Crystal; Case; Functional; Remark; Calculated mean energy of the minority-spin Ga s level in the gap (above the valence band edge) [eV]; Calculated bottom of the minority-spin Ga s level in the gap (above the valence band edge) [eV]; Calculated top of the minority-spin Ga s level in the gap (above the valence band edge) [eV]; Filling of the minority-spin Ga s level in the gap [%]; Share on Ga of the minority-spin Ga s level in the gap [%]
crystalline ZnTe (F-43m) containing 6.25 Ga_Zn impurities per hundred Zn sites (1.1×10²¹ cm⁻³); ordered doping with neutral centers, lattice parameters constrained to undoped r2SCAN+rVV10 values, excluding spin-orbit coupling; TASK on r2SCAN geometries; not checked against measurements; 2.47; 2.21; 2.56; 0.0; 34